Si(001)-(2×1) with all other surface sites capped by H, reaction Ga(CH3)3(g) → Ga(CH3)2* + CH3* (dissociative adsorption) at neighbouring atoms of two dimers in one row (bare Si and bare Si), surface cell area 2.36 nm² | r²SCAN+rVV10 | product-state bond length of the newly formed Ga–Si bond: 2.40 angstrom | product-state bond length of the newly formed C–Si bond: 1.89 angstrom